First-principles data

| compound | symmetry | case | functional | remark | result |
|---|---|---|---|---|---|
| elementary step Si₃H₈* → SiH₃SiH₂* + SiH₃* on Si-terminated PtSi(011) (b < a < c setting) | - | - | r2SCAN+rVV10//rev-vdW-DF2 | the same calculation in rev-vdW-DF2 missed its lab check | activation barrier relative to the adsorbed reactant 0.54 eV; saddle-point energy with respect to the gaseous reactant 0.02 eV |
| bare (110)-oriented molybdenum surface | - | surface Mo atom (bonded to H and 10 Mo, and to C of the adsorbate; level with the adsorbate-free surface's top heavy atom; one of 2 alike) beside intact adsorbed RuCp2, θ = 0.89 nm⁻² | r2SCAN+rVV10 | partly dissociated, with a bond stretched by over 18% | bonded Mo–H distance 2.12 angstrom; minimum Mo–Mo bond length 2.61 angstrom; maximum bond distance r_max(Mo–Mo) 3.24 angstrom; interatomic distance of the Mo-C bond (substrate to adsorbate) 2.37 angstrom |
| clean TiN(100) slab | - | surface Ti atom (bonded to 5 N, and to F of the adsorbate; 0.1 Å below the adsorbate-free surface's top heavy atom; one of 4 alike) beside intact adsorbed SiF4, θ = 0.86 nm⁻² | PBEsol ΔSCF on r2SCAN+rVV10 geometries | its lab check passed, but had no case like this | ΔBE(Ti 2p3/2) vs. the substrate peak 0.05 eV |
| a-In–Ga–Zn–O with cation ratio In:Ga:Zn = 1:1:2 | - | O atom (bonded to 1 In, 1 Ga and 2 Zn at 1.84 to 2.32 Å), non-defective cell, melt-quench realization 6 | HSE06 on r2SCAN geometries | such values missed their lab check; a learned potential made the glass | ¹⁷O quadrupole coupling C_Q (eQV_zz/h) 1.99 MHz |
| CCCC(ads) → 2 C2(ads) on Ir(211) | - | - | RPBE//rev-vdW-DF2 | not checked against measurements | energy change of the surface reaction, each species adsorbed on its own -1.01 eV |
| one Ru atom on free-standing graphene with a six-atom hole (one ring) whose 6 rim atoms are replaced by O | - | - | HSE06+rVV10 on r2SCAN+rVV10 geometries | the same calculation in r2SCAN+rVV10 missed its lab check | E_b at the lowest-energy site, relative to the free atom (positive = bound) 1.19 eV; energy of the most strongly bound site measured from the adatom state on the pristine sheet 0.17 eV |
| InGaZnO₄ (amorphous) | - | O atom (bonded to 2 In and 2 Zn; 2.92 Å from the defect) at an O vacancy (charge +2; the missing O was bonded to 2 In, 1 Ga and 1 Zn; nearest metals In at 2.3 Å, Zn at 2.4 Å, In at 2.5 Å, Ga at 2.8 Å and Zn at 3.3 Å) | HSE06 on r2SCAN geometries | such values missed their lab check; a learned potential made the glass | ¹⁷O quadrupole coupling C_Q (eQV_zz/h) 2.78 MHz |
| reaction Ru(Me-amd)2* → Ru(CH3NC(CH2)NCH3)(Me-amd)* + H* on Ru(10-11) | - | Me-amd: N,N'-dimethylacetamidinate | RPBE//rev-vdW-DF2 | - | activation barrier relative to the adsorbed reactant 0.34 eV |
| a-In–Ga–Zn–O with cation ratio In:Ga:Zn = 1:1:4 | - | O atom (neighbours Ga at 1.94 Å (which has 4 O), Zn at 2.00 Å (4 O), Zn at 2.03 Å (4 O), Zn at 2.09 Å (4 O); 2.73 Å from the defect) at an O vacancy (charge +1; the missing O was bonded to 1 In, 1 Ga and 2 Zn; nearest metals Ga at 1.8 Å, Zn at 2.2 Å, In at 2.5 Å, Zn at 2.6 Å and Zn at 3.2 Å) | LAK on r2SCAN geometries | a learned potential made the glass; this form is never the stable one in HSE06 | integrated s spin density within the atom's PAW sphere 0.007 electrons; p spin population ρ_p inside the atom's PAW sphere 0.065 electrons |
| SiN adspecies on the Si termination of TaSi₂(10-12) | - | - | r2SCAN+rVV10//rev-vdW-DF2 | the same calculation in rev-vdW-DF2 missed its lab check | E_f [NH₃(g)/SiH₄(g)/H₂(g) reference] -0.94 eV |
| (-111)-oriented β-ZrF₄ surface | - | reaction Zr* + 4 F* + 4 CH4(g) → Zr vacancy + Zr(CH3)4(g) + 4 HF(g) at a top Zr atom (originally bonded to 6 F), simulation cell with a 1.80 nm² cross-section parallel to the surface | ωB97M-V//r2SCAN+rVV10 | r2SCAN+rVV10 missed its lab check on which materials etch | overall ΔE per removed atom 12.58 eV |
| diamond cubic Si | Fd-3m | C on Si's site next to Pt on Si's site, charge -1, spin 1/2, about Cs symmetry, nucleus: Si with 4 Si at 2.35 to 2.39 Å, 5.44 Å from the atom with the most spin | HSE06 | the isotropic part lacks core polarization | Fermi-contact hyperfine coupling a for silicon-29 -33.5 MHz; axial spin-dipolar term b of the ²⁹Si A-tensor (A∥ = a_iso + 2b) -2.11 MHz |
| O vacancy in a sandwich of monoclinic ZrO₂(010) between TiN(001) electrodes | - | interface #1, 2.0 Å from the electrode's outermost atomic layer, first shell of 1 Ti and 2 Zr, 9.2×10¹³/cm² | LAK | one site in one model; not checked against measurements | defect formation energy at the electrode Fermi level, referenced to O₂ molecules 5.99 eV; scavenging energy for moving this site's O into an existing N vacancy in the electrode (negative = favourable) 1.52 eV; ΔE for O transfer from this site to the nearest interface (negative = exothermic) 0.42 eV |
| amorphous In-Ga-Zn oxide (In:Ga:Zn = 2:1:3) | - | O atom (bonded to 4 In; 3.80 Å from the defect) at an O vacancy (charge +2; the missing O was bonded to 2 In and 1 Zn; nearest metals Zn at 2.1 Å, In at 2.2 Å, In at 2.3 Å, In at 3.3 Å and Zn at 3.5 Å) | r²SCAN | such values missed their lab check; a learned potential made the glass | ¹⁷O quadrupole coupling C_Q (eQV_zz/h) -1.63 MHz; EFG asymmetry parameter η 0.76 |
| amorphous Al₂O₃ with 7.2 OH/nm² | - | reaction O-H* + MoO2Cl2 → O-MoO2Cl* + HCl at a full inhibitor layer of chlorotrimethylsilane (bound by SiMe3Cl + H* → SiC3H9* + HCl; 2.7 per nm²), in-plane cell area 1.11 nm², pressure of the gas 10 Pa | transition-state theory on r2SCAN+rVV10 | not checked against measurements; one patch of a glass that a learned potential made; the slab has a lower form; with estimated vibrations | Arrhenius E_a of the reaction from the adsorbed state at 400 °C 0.76 eV; log10 of the attempt frequency for reaction from the adsorbed state in s⁻¹ at 400 °C 13.2; log10 of the rate constant from the adsorbed state in s⁻¹ at 400 °C 7.5; log10(k_rev/s⁻¹) at 400 °C 9.2; base-10 logarithm of the reactive sticking coefficient, 400 °C -6.2 |
| polar orthorhombic (Pca21) HfO₂ with In on 6.25% of the cation sites and compensating vacancies on 1.56% of the O sites | - | (111)-oriented film at -2% biaxial strain, single Hf₃₀In₂O₆₃ special quasirandom structure | r²SCAN | not checked against measurements | ⟨ε^S⟩, static relative permittivity 20.3; clamped out-of-plane dielectric constant of the film (static) 21.8; mean electronic dielectric constant 4.67; ε_11^S (static, a = long axis) 17.9; constant-strain static dielectric constant, b-axis component 21.5; κ along the polar axis c (static, fixed strain) 21.7 |
| Si(SiH₃)F₂-SiH₃ + H2O (aqueous Si–Si cleavage assisted by H2NCH2CH2NH2, Si cluster model) | - | 1 M etchant, 3 more waters treated explicitly, associative channel | ωB97M-V/SMD//B3LYP-D4 | this method missed its lab check | ΔG_TS4 relative to the sum of the isolated reactants (H transfer, T = 25 °C) -7.4 kJ/mol; relative Gibbs energy of the post-reaction complex (25 °C, separated reactants as zero) -148.3 kJ/mol |
| chlorine incorporated in place of oxygen in an amorphous oxide of In, Ga and Zn in the atomic ratio 10:1:1 | - | at an O site originally bonded to In at 2.08 Å, Zn at 2.09 Å, In at 2.11 Å, In at 2.52 Å, Fermi level at the conduction band minimum, against ½Cl2 and ½O2 | r²SCAN | a learned potential made the glass; not checked against measurements; one site in one model; may include the glass's own relaxation; in a larger cell the conduction band may take its electrons; includes a lasting rearrangement of the glass | E_form, charge state -1 3.97 eV |
| RhF₅* + AlH₃F* → RhHF₅* + AlH₂F* on Rh(111) | - | - | RPBE//rev-vdW-DF2 | this method puts whole depositions too far uphill; a bond is so stretched that an adsorbate may be little more than its pieces | energy change of the surface reaction, each species adsorbed on its own 0.82 eV |
| added carbon atom in amorphous TaN | - | mean of the supercells, without zero-point correction | r²SCAN | not checked against measurements; a most stable site has a host atom moved to another place, and a lower one may have been missed; a learned potential made the glass | solution energy at the most stable site (per atom, from diamond) -0.51 eV |
| aqueous cleavage of the Si-N bond of Si(OSi(OH)3)(OH)2-NHSiH3 (a cluster model of nitride with silica on it) by HF with H3O⁺ | - | reactants plus 3 explicit H2O, preformed etchant complex conc. 1 M, associative mechanism | r2SCAN-D4/SMD//B3LYP-D4 | this method missed its lab check; the change with temperature is unreliable; ωB97M-V's Si-N barriers are far below those from measured etch rates | log10 of the Eyring rate constant per bond (s⁻¹) at 80 °C and 1 M preassociated etchant 7.6 |
| w-AlN:Sc with Sc at 25% of cation sites | - | (0001) film, -3% biaxial strain, one Al₃₆Sc₁₂N₄₈ SQS, lowest-barrier unconstrained switching path found, 48 f.u. | r2SCAN+rVV10 | not checked against measurements | switching barrier E_b 86.6 meV per formula unit |
| Br adsorbed on clean Ge(100)-p(2×2) with tilted dimers, 3.1 atoms/nm² | - | removal of one surface atom as GeBr2(g), simulation cell with a 1.28 nm² cross-section parallel to the surface | HSE06//r2SCAN+rVV10 | not checked against measurements; an upper bound | lowest removal energy found among the sites, with any ligands supplied by the surface 3.34 eV |
| cubic MgO | Fm-3m | point defect Cd_{Mg}, lowest formation energy configuration for each q | DD-r2SCAN | not checked against measurements | Ω_rel at q = 0 8.8 Å³; biaxial strain coefficient of the formation energy, (001) plane, tensile strain positive, charge state q = 0 -139 meV/%; strain coefficient of the formation energy for uniaxial stress along [110], tension positive, charge state q = 0 -65 meV/% |
| bare (111)-oriented aluminum surface | - | surface Al atom (bonded to 6 Al, and to N of the adsorbate; 0.5 Å above the adsorbate-free surface's top heavy atom) beside the adsorbed product of the step Hf(NMe2)4 → Hf(NMe2)3* + NMe2*, θ = 0.91 nm⁻² | PBEsol ΔSCF on r2SCAN+rVV10 geometries | its lab check passed, but had no case like this; the product may have lower forms | Al 2p3/2 core-level binding energy (CLBE, Fermi-level reference, aligned to one measured peak) 73.03 eV; ΔBE(Al 2p3/2) vs. the substrate peak 0.39 eV |
| NiSi | Pnma | MnP-type structure, axes b < a < c, in tension along [011], other stresses relaxed | r²SCAN | the structure may change to another form before the highest stress; past the peak, where the crystal may have given way | deformation energy ΔE at 19.7% strain in tension 138.6 meV per atom |
| hexagonal Pd₂Si | P-62m | O atoms randomly occupying interstitial sites, c = 5.8/100 per lattice site | PBEsol | many defects may have changed form on relaxing; a cell changed shape, which a film might not allow | DOS at E_F 0.27 states/(eV atom) |
| 5-layer stack of BN in Ab Ca Ab Bc Ca stacking | - | stacking listed bottom to top, anions in uppercase | optB86b-vdW | not checked against measurements | lattice constant (fixed at the monolayer value) 2.510 angstrom; interlayer binding energy per interface 25.54 meV Å⁻²; potential step ΔV (upper minus lower vacuum) 291.8 mV; 2D electric polarization along the upward surface normal 2.584 pC/m |
| gas-phase dissociative ionization e⁻ + AlCl(NEtMe) → AlCl⁺ + NEtMe + 2 e⁻ | - | - | CCSD(T)//ωB97X-D3(BJ) | not checked against measurements | thermodynamic threshold energy at 0 K 11.14 eV |
| monoclinic HfO₂ | - | N_{O}-Hᵢ, charge +2, at a 3-fold site of O, C1 symmetry, local vibrational mode: the 3rd highest of 3, mainly a stretch of O-N | r²SCAN | - | fraction of the mode's kinetic energy localized on the defect's N atom 0.49; modal KE fraction (O neighbour, 1.49 Å from defect N) 0.37; fraction of the mode's kinetic energy localized on the defect's H atom 0.11 |
| a-In–Ga–Zn–O with cation ratio In:Ga:Zn = 3:1:2 | - | Ga atom (bonded to 4 O; 3.48 Å from the defect) at interstitial H (charge +1; as a hydroxyl; nearest metals Zn at 2.3 Å, Zn at 2.4 Å, In at 2.6 Å, In at 2.6 Å and In at 2.8 Å) | LAK on r2SCAN geometries | such values missed their lab check; a learned potential made the glass | ⁷¹Ga quadrupole coupling C_Q (eQV_zz/h) 17.3 MHz |
| cubic diamond (C) | - | As_{C}-Vac_{C}, charge 0, spin 1/2, about C2h symmetry, nucleus: As with 6 C at 1.99 to 2.02 Å, part of the defect, 2.01 Å from the atom with the most spin | PBEsol on HSE06 geometries | - | eQV_zz/h at the ⁷⁵As nucleus 61.3 MHz; Voronoi atomic spin population ρ 0.015 electrons |